DFT results

YCoCdZn3 (R3m) by DFT (r2SCAN) (remark: the magnetic order is undecided) → largest local moment 0.75 Bohr magnetons, magnetic polarization J 0.00 T, absolute value of the spin polarization at EF 0.00 %, energy by which FM order is favored over the best competing order -0.9 meV per magnetic atom